Computed values

At the SevenNet-l3i5 (machine-learned potential) level, InYTe2 (space group R-3m) (remark: without LO-TO splitting) shows a top zone-centre optical mode of 139 cm-1.
At the SOGGA level, tetragonal YC2 (space group I4/mmm) (biaxially strained by -2% in the (001) plane) (remark: without LO-TO splitting) shows a top zone-centre optical mode of 1626 cm-1.